Calculated properties

Hf₂InSc₄Tl [P4/mmm], 1 + 1 superlattice by DFT (PBEsol) → atomic volume 22 A^3/atom
Ta2Al3 [C2/m] by AM05 → calculated Eg 0.0 eV
CsKRuI6 [F-43m], 1 + 1 superlattice by PBEsol+DMFT → maximum long-time d-shell magnetic moment in the paramagnetic phase 1.766 Bohr magnetons, largest unscreened (instantaneous) d-shell local moment 2.146 Bohr magnetons
Ir₃Ni₃Zr₂ [Pmmm] by PBEsol+DMFT → calculated Eg 0.0 eV
Heusler Co₂MnSi [Fm3̄m] by DFT (PBEsol) → calculated Eg 0.0 eV [expt.: band gap 0 eV (full-Heusler, metallic, no gap)]
AlNa₂Te₄Ti [P3̄m1], 1 + 1 superlattice by MACE-MPA-0 (machine-learned potential) → heat of formation -0.7 eV per atom
B19 IrW [Pmma] by DFT-LDA → density of states within about 0.4 eV of the Fermi energy 0.641 states/eV per atom
FePtCo2Mn4Pd4 [P1], 4 + 4 superlattice by DFT (PBEsol) (remark: doubtful) → heat of formation 0.0 eV per atom
Cd₂MgSe₂Te [Imm2] by r2SCAN meta-GGA → hole eff. mass (directional harmonic avg.) 0.335 m_0
CSi₄Sn [Cm] by HSE06 hybrid DFT → calculated Eg 0.0 eV
Zn2Cd2SSeTe2 [C2], 1 + 1 superlattice by PET-MAD-S 1.6+D3(BJ) (machine-learned potential) → bulk elastic modulus 52 GPa
CoFeMgNb [P4/mmm], 2 + 2 superlattice by HSE03 → calculated Eg 0.0 eV
Co₄CuFe₃ [P4/mmm] by r2SCAN meta-GGA → density of states within about 0.4 eV of the Fermi energy 0.510 states/eV per atom, spin polarisation in the vicinity of the Fermi level -46.67 %, maximum atom-resolved spin moment 2.949 Bohr magnetons
S₂Se₂SnTi [Cm], 1 + 1 superlattice by rev-vdW-DF2 → atomic volume 23 A^3/atom
Co₄CuTa [F4̄3m] by DFT (PBEsol) → calculated Eg 0.0 eV
Bi₂HgNa₂Sr₂Zn [P4̄m2], 3 + 3 superlattice by DFT (PBEsol) (remark: doubtful: the gap is so narrow that the bands may be inverted) → hole eff. mass (directional harmonic avg.) 0.236 m_0